Computed values

| Crystal | Symmetry | System | Functional | Remark | Result |
|---|---|---|---|---|---|
| vanadium aluminum carbide | P63/mmc | interstitial hydrogen diffusion, no tunneling, in the fastest direction, within the (001) plane | PBEsol + harmonic transition-state theory on rescaled r2SCAN geometries and vibrations | not checked against measurements | log10 of the diffusivity in m²/s (100 °C) -12.9; log10 of the diffusivity in m²/s (400 °C) -10.0; log10 of the diffusivity in m²/s (800 °C) -8.6; activation energy of diffusion (Arrhenius slope at 400 °C) 0.49 eV; log10 of the diffusion prefactor D0 in m²/s (400 °C) -6.3 |
| clean Si(001)-2×1 | - | reaction SiH2(g) → SiH2* (addition to dangling bonds; the Si atom bridges the two sites) at neighbouring atoms of two dimers in one row (bare Si and bare Si), 2.36 nm² cell | transition-state theory on rev-vdW-DF2//r2SCAN+rVV10 | r2SCAN+rVV10 missed its lab check on barriers; a lower path may exist; a state with two lone dangling bonds may have a lower, spin-polarized form | log10 of the rate constant of crossing the barrier in s⁻¹ (from the adsorbed state, 400 °C) 5.5; log10 of the rate constant of crossing the barrier in s⁻¹ (from the adsorbed state, 600 °C) 7.2; log10 of the rate constant of crossing the barrier in s⁻¹ (from the adsorbed state, 800 °C) 8.3; log10 of the rate constant of crossing the barrier in s⁻¹ (from the adsorbed state, 1000 °C) 9.0 |
| gaseous WI2 | - | name: tungsten diiodide | B2GP-PLYP-D3(BJ)//ωB97X-D3(BJ) | - | electronic energy of the triplet relative to the quintet 0.45 eV |
| amorphous InGaZnO4 generated with a cooling rate of 270 K/ps | - | O atom (bonded to 2 Ga and 2 Zn; 2.70 Å from the defect) at an O vacancy (charge 0; the missing O was bonded to 1 In and 3 Zn; nearest metals In at 1.4 Å, Zn at 1.7 Å, Zn at 2.1 Å, Zn at 2.4 Å and Ga at 3.7 Å) | r2SCAN | not checked against measurements; a learned potential made the glass; with the core hole its sign may differ | initial-state O 1s binding-energy shift (relative to its element's mean in the defect-free film) 0.22 eV; initial-state O 1s binding-energy shift (relative to the same atom without the defect) 0.36 eV |
| α-cristobalite SiO2(101) with 4.9 single Si-OH groups per nm² | - | etch step (*NH)3SiF + HF(g) → (*NH)2SiF2 + *NH2 (HF breaking the Si-N back bond; NH in place of three of the site's O neighbours), 1.63 nm² cell | rev-vdW-DF2//r2SCAN+rVV10 | not checked against measurements | adsorption energy before reaction (negative if bound) -0.62 eV; reaction energy (from the separated reactants to the product) -0.39 eV; reaction energy (from the separated reactants to the product, at the best site found) -0.62 eV |
| pristine molybdenum (110) substrate | - | C atom (bonded to H, 2 C and Co; one of 5 alike) of intact adsorbed CoCp2, coverage 0.89 per nm² | RPBE ΔSCF on r2SCAN+rVV10 geometries | not checked against measurements; partly dissociated, with a bond stretched by over 18% | core-level C 1s binding-energy shift (relative to C bonded to 4 H in gaseous CH4, after adding the adsorbate-free surface's work function) -2.05 eV |
| gaseous MoF5(SH)⁺ | - | doublet, rearranged, cation of: pentafluoro(sulfanyl)molybdenum | ωB97X-D3(BJ) | - | zero-point energy 0.615 eV; lowest harmonic wavenumber 35 cm-1; highest harmonic wavenumber 2674 cm-1 |
| isolated neutral N–N atom pair | - | lowest electronic state found, spin-unrestricted | scalar-relativistic LDA | unlike r2SCAN's | net number of unpaired spins (0.05 Å apart) 0.00; net number of unpaired spins (0.25 Å apart) 0.00; net number of unpaired spins (0.3 Å apart) 0.00 |
| amorphous-phase HfF4 | - | reaction HfBr* + 3 F* → Hf vacancy + HfF3Br(g) at a top Hf atom (originally bonded to 6 F), 1.39 nm² cell | ωB97M-V//r2SCAN+rVV10 | not checked against measurements; one site of one small amorphous model | desorption energy of the etch product 3.06 eV |
| Ti(CH3C(CH2)CH3)F3* on Al-terminated Al3Ti(110) | - | - | rev-vdW-DF2 | - | shortest bond from adsorbate Ti to surface Ti 2.65 Å; shortest bond from adsorbate Ti to surface Al 2.73 Å; shortest bond from adsorbate C to surface Al 2.11 Å; shortest bond from adsorbate F to surface Al 1.85 Å; Ti-C bond length within the adsorbate 2.37 Å; longest C-C bond length within the adsorbate 1.55 Å |
| In-Ga-Zn oxide (amorphous, 1:1:2 metal atomic ratio) | - | In atom (neighbours O at 2.11, 2.12, 2.13, 2.15 and 2.19 Å; nearest metal Zn at 2.89 Å; 3.03 Å from the defect) at an O vacancy holding two H (charge +1; as two H on metals; the missing O was bonded to 1 Ga and 2 Zn; nearest metals Ga at 1.9 Å, Zn at 2.0 Å, Zn at 2.2 Å, Zn at 3.2 Å and Ga at 3.3 Å) | r2SCAN | a learned potential made the glass; the structure isn't a minimum in HSE06; this form is never the stable one in HSE06 | net s spin on the atom (in its PAW sphere) -0.001 electrons; net p spin on the atom (in its PAW sphere) -0.002 electrons; net d spin on the atom (in its PAW sphere) 0.000 electrons |
| Ni(111) with adsorbed CH3NHCHC | - | - | rev-vdW-DF2 | - | net Bader charge on the adsorbate -0.40 e; work function change on adsorption (one adsorbate per 0.85 nm²) -1.15 eV; highest harmonic wavenumber of the adsorbate 3311 cm-1 |
| [TaCl6]− in water | - | octahedral, singlet | B3LYP-D4/C-PCM with no outer waters | - | highest harmonic wavenumber 363 cm-1 |
| gas-phase reaction Si2H6 → SiH4 + SiH2 | - | - | r2SCAN-D4//PBE0-D3(BJ) | the same calculation in ωB97M-V missed its lab check | reaction enthalpy at 298 K 248.5 kJ/mol |
| pyridine adsorbed on hydroxylated hexagonal La2O3(0001), with 10.0 OH per nm² | - | coverage 0.83 per nm², intact | r2SCAN+rVV10 | one of several forms of this termination; the surface is metastable, as it has a lower form | shortest bond from adsorbate N to surface La 2.94 Å |
| Si dangling bond (backed by three Si) with added SH near the interface of HfO2 on Si(001) | - | 0.6 Å into the Si from interface 1, the upper (001) face of Si against HfO2 | HISS | one site in one model; the site was built around H, so may be tight; a lower structure may be missing; not checked against measurements | binding energy (positive if bound) relative to a free SH radical (charge 0 before and after) 2.19 eV; binding energy (positive if bound) relative to a free SH radical (Fermi level at mid-gap of Si) 2.19 eV; binding energy (positive if bound) relative to a free SH radical (Fermi level at the CBM of Si) 1.97 eV |
| gas-phase I-loss channel [GaCl2I]⁺ → [GaCl2]⁺ + I | - | - | ωB97M-V//ωB97X-D3(BJ) | not checked against measurements | dissociation energy at 0 K 1.14 eV |
| polar orthorhombic (Pca21) Hf0.5Zr0.5O2 with Mg on 3.12% of the cation sites and compensating vacancies on 1.56% of the O sites | - | (111) film at -2% biaxial strain, one quasi-random Zr16Hf15MgO63 cell, lowest unconstrained path found for polarization reversal in 32 formula units | r2SCAN | not checked against measurements | switching barrier 27.6 meV per formula unit |
| amorphous Al2O3 with 7.2 OH/nm² | - | reaction Mo(cht)(CO)3 → Mo(cht)(CO)2* + CO (Mo(cht)(CO)3 = tricarbonyl(cycloheptatriene)molybdenum) at a full inhibitor layer of ethanol (bound by EtOH + OH* → C2H5O* + H2O; 5.4 per nm²), 1.11 nm² cell, gas at 10 Pa | transition-state theory on rev-vdW-DF2//r2SCAN+rVV10 | not checked against measurements; from a constrained structure, not a true saddle; one patch of a glass that a learned potential made; the slab has a lower form; with estimated vibrations | log10 of the rate constant of the reaction from the adsorbed state in s⁻¹ (250 °C) -41.9 |
| loss of one H atom from adsorbed CHCHCCCH2CHC to the Ir(111) surface, leaving CCHCH2CCCHC* and H* | - | - | optB88-vdW//rev-vdW-DF2 | the same calculation in rev-vdW-DF2 missed its lab check | activation barrier from the adsorbed reactant 0.91 eV |
| loss of one H atom from adsorbed CHCHCHCHCHCH to the Rh(111) surface, leaving CHCHCHCHCHC* and H* | - | - | r2SCAN+rVV10//rev-vdW-DF2 | not checked against measurements; the slab's lower magnetic state isn't used | reaction energy (each species adsorbed separately) -0.30 eV |
| gas-phase dissociation CF3CF2CH3⁻ (much stretched) → C2F5⁻ + CH3 | - | parent molecule: 1,1,1,2,2-pentafluoropropane | ωB97M-V//ωB97X-D3(BJ) | not checked against measurements; the ion is at best metastable | dissociation energy at 0 K 1.42 eV |
| surface reaction cyclo[CH(O)CHCHCHCH](a) → CHCHCHCHCHO(a) on the Ru(0001) facet | - | - | harmonic transition-state theory on RPBE//rev-vdW-DF2 | - | log10 of the forward rate constant in s⁻¹ (200 °C) 5.3; log10 of the forward rate constant in s⁻¹ (300 °C) 6.7; log10 of the forward rate constant in s⁻¹ (400 °C) 7.7; log10 of the backward rate constant in s⁻¹ (300 °C) 2.0 |
| In-Ga-Zn oxide (amorphous, 3:1:2 metal atomic ratio) | - | H atom (neighbours Zn at 1.65 Å (which has 3 O), Zn at 1.72 Å (4 O); nearest O at 2.67 and 2.70 Å) at interstitial H (charge -1; as H on metal; nearest metals Zn at 1.7 Å, Zn at 1.7 Å, In at 3.0 Å, In at 3.2 Å and Ga at 3.3 Å) | HSE06 on r2SCAN geometries | such values missed their lab check, which had only other elements; a learned potential made the glass; the structure isn't a minimum in HSE06; usually not the lowest form at this charge; includes a lasting rearrangement of the glass | quadrupole coupling C_Q of ²H 0.072 MHz; field-gradient asymmetry η 0.27 |